Computed values

the La2Rh3Zn(10-10) surface (P63/mmc, #194) (4.8 Å film) was studied in r2SCAN+SOC, where its density of states within about 0.2 eV of the Fermi energy equals 0.969 states/eV per atom.

Within PBEsol, the (001) surface of PdBiAs (P213) (6.3 Å film) (remark: doubtful) is found to have a density of states within about 0.2 eV of the Fermi energy of 0.427 states/eV per atom.

A thin film exposing the (0001) face of VCo3 (about 14 Å thick, with Ni for the outermost Co) was studied in PBEsol, where its density of states within about 0.2 eV of the Fermi energy equals 0.958 states/eV per atom.

Within rev-vdW-DF2, the YNiGa(010) surface (Pnma, #62) (8.5 Å film) is found to have a density of states within about 0.2 eV of the Fermi energy of 0.706 states/eV per atom.

A (100) film of In8Al (about 10 Å thick) was studied in HSE06, where its density of states within about 0.2 eV of the Fermi energy equals 0.411 states/eV per atom.

Within HISS, the Co2AuCuSn4(10-10) surface (P-3m1, #164) (7.0 Å film) is found to have a density of states within about 0.2 eV of the Fermi energy of 0.346 states/eV per atom.

the CoNi4(110) surface (I4/m, #87) (7.8 Å film) was studied in HISS (remark: doubtful: the cells may be in different spin or electronic states, so their differences needn't come from the stated change), where its density of states within about 0.2 eV of the Fermi energy equals 0.200 states/eV per atom, its near-EF spin polarization equals 25.29 % and its max. atomic spin moment ms equals 2.291 μ_B.

Within HSE06, PdNi2Zn3 (P4/mmm, #123) is found to have a density of states within about 0.2 eV of the Fermi energy of 0.212 states/eV per atom.

Within HSE06, the Mg6RhBi2(10-10) surface (P-62m, #189) (14.0 Å film) is found to have a density of states within about 0.2 eV of the Fermi energy of 0.148 states/eV per atom.

AuCu3-type uranium trialuminide was studied in LDA (remark: not the ground state), where its density of states within about 0.2 eV of the Fermi energy equals 1.571 states/eV per atom, its near-EF spin polarization equals 35.98 % and its max. atomic spin moment ms equals 1.723 μ_B.

Within r2SCAN, the (110) surface of Ti3MnPd4 (P4/mmm) (8.7 Å film) is found to have a density of states within about 0.2 eV of the Fermi energy of 0.835 states/eV per atom.

the Ru2PtNiAl4(11-20) surface (R-3m, #166) (8.4 Å film) was studied in PBEsol (remark: doubtful), where its density of states within about 0.2 eV of the Fermi energy equals 0.462 states/eV per atom.

A thin film exposing the (010) face of Ta5Ru (about 14 Å thick ({110} on the underlying cubic axes)) was studied in r2SCAN, where its density of states within about 0.2 eV of the Fermi energy equals 0.849 states/eV per atom.

the ordered Hf0.5Zr0.5Si(110) surface (P4/mmm, #123) (10.6 Å film) was studied in r2SCAN (remark: doubtful), where its density of states within about 0.2 eV of the Fermi energy equals 0.229 states/eV per atom.

Sc4TiSb5 (I4/mmm, #139) was studied in HSE06, where its density of states within about 0.2 eV of the Fermi energy equals 0.275 states/eV per atom.

An isolated sheet of ScTe3 (Cmcm, #63) (2 layers) was studied in r2SCAN, where its density of states within about 0.2 eV of the Fermi energy equals 0.218 states/eV per atom.

Within optB86b-vdW+SOC, the U2AsN2(11-20) surface (P-3m1, #164) (7.6 Å film) (remark: doubtful: the cells may be in different spin or electronic states, so their differences needn't come from the stated change) is found to have a density of states within about 0.2 eV of the Fermi energy of 1.946 states/eV per atom, a max. atomic spin moment ms of 1.036 μ_B and a largest magnitude of the atomic orbital moment μL of 1.582 μ_B.

Within LDA, a (10-10) film of MgYTl (about 13 Å thick, with Au for the outermost Tl) is found to have a density of states within about 0.2 eV of the Fermi energy of 0.486 states/eV per atom.

the Mg3La4Co2(110) surface (P2/m, #10) (13.2 Å film) was studied in HSE06, where its density of states within about 0.2 eV of the Fermi energy equals 0.603 states/eV per atom.

Within OFR2, YAgCu (I4mm, #107) is found to have a density of states within about 0.2 eV of the Fermi energy of 0.418 states/eV per atom and an average vF of 5.640 10⁵ m/s.

Within HSE06, the V7W6(10-11) surface (R-3m, #166) (12.6 Å film) is found to have a density of states within about 0.2 eV of the Fermi energy of 0.583 states/eV per atom.

Within HSE06, a thin film exposing the (10-10) face of Y3CuAl5 (about 12 Å thick (on the ordered crystal's own axes), with Lu for the outermost Y) is found to have a density of states within about 0.2 eV of the Fermi energy of 0.313 states/eV per atom.

the β-molybdenum monoboride(100) surface (7.8 Å film) was studied in r2SCAN, where its density of states within about 0.2 eV of the Fermi energy equals 0.591 states/eV per atom.

the LaPdSb2(100) surface (P4/nmm, #129) (6.7 Å film) was studied in HSE06, where its density of states within about 0.2 eV of the Fermi energy equals 0.578 states/eV per atom.

the Fe6Co2N(101) surface (I4/mmm, #139) (4.1 Å film) was studied in HSE06, where its density of states within about 0.2 eV of the Fermi energy equals 0.319 states/eV per atom, its near-EF spin polarization equals -54.13 % and its max. atomic spin moment ms equals 3.196 μ_B.

the Nb2WMo4(100) surface (Fmm2, #42) (4.7 Å film) was studied in HISS, where its density of states within about 0.2 eV of the Fermi energy equals 0.455 states/eV per atom.

Within N12, the (11-20) surface of ScInAl (P-6m2) (13.9 Å film) is found to have a density of states within about 0.2 eV of the Fermi energy of 0.546 states/eV per atom.

Within GAM, TiTaZnC (R3m) is found to have a density of states within about 0.2 eV of the Fermi energy of 0.609 states/eV per atom and an average vF of 3.266 10⁵ m/s.

Ir4Rh (I4/m, #87) was studied in v2-sregTM, where its density of states within about 0.2 eV of the Fermi energy equals 1.002 states/eV per atom.

the Hf3Ge2(101) surface (P4/mbm, #127) (8.1 Å film) was studied in r2SCAN, where its density of states within about 0.2 eV of the Fermi energy equals 0.709 states/eV per atom.

the Ca2AuGa(110) surface (P4/mmm, #123) (7.6 Å film) was studied in HSE06, where its density of states within about 0.2 eV of the Fermi energy equals 0.557 states/eV per atom.

Within LDA, the V2Al3(001) surface (P4132, #213) (6.6 Å film) is found to have a density of states within about 0.2 eV of the Fermi energy of 0.966 states/eV per atom.